First-principles data

Formula  Symmetry  Case  Method  Remark  Result
SrCa2O3  P-3m1  -  DSH  -  computed band-gap energy 6.7 eV
AuPd2Sn  P3m1  -  PET-OMat-S (machine-learned potential)  -  average volume per atom 19 Å³/atom
Si4GeSn3  R3  -  GGA-PBEsol  -  computed band-gap energy 0.0 eV
TaCu2  I4/mmm  -  r²SCAN  doubtful  phonon contribution to the basal-plane electrical resistivity at room temperature 17.42 μΩ·cm; electron-phonon mass enhancement parameter λ 0.915; electron mean free path λ (300 K) 3.530 nm
RbCdYBr3Cl3  P1  -  optB88-vdW  doubtful: it relaxed to a cell whose proportions differ from the given one's by over 8%  average electron effective mass 0.56 m₀
Si7C  Amm2  under biaxial strain of -1% in the (010) plane  HSE  -  density of states N(E) averaged over approximately EF ± 0.2 eV 0.042 states/eV per atom
NiAg4Cu2  I4/mmm  -  SevenNet-0 (machine-learned potential)  -  lowest optical-branch frequency at the BZ center (negative for an imaginary mode) -49.98 1/cm
CdTe  -  +1.6% strain along the [110] axis, no transverse cell relaxation  MS2  -  E_strained − E_unstrained 1.625 meV per atom; uniaxial tensile stress (negative in compression) 0.975 GPa
K2PbSeTe  P21/m  -  TM  -  directionally averaged hole effective mass (harmonic mean) 0.640 m₀
Y2Ni2Sn  Immm  -  HSE  -  density of states N(E) averaged over approximately EF ± 0.2 eV 0.425 states/eV per atom
NaLi5O6  Cm  -  MACE-MPA-0 (machine-learned potential)  -  highest Gamma-point phonon wavenumber of the calculated cell 828.7 1/cm; LiO–NaO mixing energy (C2/m endmembers as reference) 19.07 meV per atom
FrK3F4  Cmmm  -  HSE06+BSE  -  binding energy of the lowest Q = 0 exciton 1.310 eV; lowest optically allowed excitonic transition energy 5.799 eV; BSE refractive index at 589 nm 1.533
CsRbLi2Mg2O4  Cm  -  r²SCAN  -  highest Gamma-point phonon wavenumber of the calculated cell 597.0 1/cm; CsLiMgO2–RbLiMgO2 mixing energy (C2/m endmembers as reference) 4.341 meV per atom
2H-SiGe  -  -  PET-OMat-S (machine-learned potential)  -  lowest optical-branch frequency at the BZ center (negative for an imaginary mode) 72.84 1/cm
CsRbLi2BrCl3  Cm  -  GGA-PBEsol  -  computed band-gap energy 4.6 eV
BaSrAu2P2  P-3m1  -  vdW-DF2  -  bulk modulus B0 50 GPa